DFT results

Q: What does r²SCAN give for Ga4ZrSc [No. 71]?
A: The Sc 3d electron count per atom (filled states) is 2.0, the Sc 3d-band center vs. EF (occupied states) is -2.15 eV, the Zr 4d electron count per atom (filled states) is 3.2, the Zr 4d-band center vs. EF (occupied states) is -2.38 eV, the Ga 4s electron count per atom (filled states) is 0.9 and the Ga 4s-band center vs. EF (occupied states) is -7.93 eV.

Task: estimate the r²SCAN result for Sc2GeO5 [No. 15].
Answer: average Sc Bader charge 2.14 e, average Ge Bader charge 2.48 e and average O Bader charge -1.35 e

Q: What does r²SCAN give for GaPt3La4 [No. 25]?
A: The Ga 4s electron count per atom (filled states) is 1.2, the Ga 4s-band center vs. EF (occupied states) is -6.06 eV, the Ga 4p electron count per atom (filled states) is 2.1 and the Ga 4p-band center vs. EF (occupied states) is -1.68 eV.

Task: estimate the r²SCAN result for AlZn3Rh4 [No. 123].
Answer: formation energy -0.7 eV/atom

Task: estimate the r2SCAN+U result for Na2VOF4 [C2/c].
Answer: energy above the convex hull 0.0 meV per atom and ρ 3.03 g/cc

Task: estimate the r2SCAN + spin-orbit coupling result for Al4Na3KSe6 [No. 12].
Answer: spin-orbit-induced spin splitting in the valence band 0.00 meV, α (VB spin splitting) 0.00 eV Å, CB spin splitting 0.00 meV and coefficient α of the linear-in-k spin splitting in the conduction band 0.00 eV Å

Q: What does r²SCAN give for NbBiSr2O6 [No. 201]?
A: The pressure coefficient of the band gap dE_g/dP is -21.7 meV/GPa, the calculated volume deformation potential of the band gap aV is 3.06 eV, the calculated logarithmic volume derivative of the minimum direct bandgap is 3.06 eV and the bulk modulus is 141 GPa.

Task: estimate the r²SCAN result for NbRuRhGa [F-43m].
Answer: reflectance at a wavelength of 450 nm 57 %, reflectance at a wavelength of 550 nm 51 %, reflectance at a wavelength of 633 nm 51 % and reflectance at a wavelength of 650 nm 50 %

Task: estimate the r²SCAN result for BiAu4Ag [No. 191].
Answer: CIELAB lightness L* 79, a* coordinate in CIELAB color space 4, CIE 1976 b* coordinate 2 and CIELAB chroma 5

Task: estimate the GW (G0W0 from r2SCAN) result for ilmenite-type MnSnO3 [R-3].
Answer: calculated E_gap 2.5 eV

Task: estimate the r²SCAN result for InAg2La3 [No. 123].
Answer: distance between the nearest lanthanum and silver atoms 3.30 Å and distance between the nearest lanthanum and indium atoms 3.42 Å

Task: estimate the r²SCAN result for Pt3PdRh2 [No. 123].
Answer: unscreened Drude ħω_p 6.47 eV, smallest principal Drude plasma energy ħω_p 5.82 eV, plasmonic figure of merit −ε′/ε″ at 633 nm 1.1, solar absorptance at zero transmittance 18 %, visible light transmittance of a 10 nm film 15 % and spectral width of the indefinite-permittivity range 0.00 eV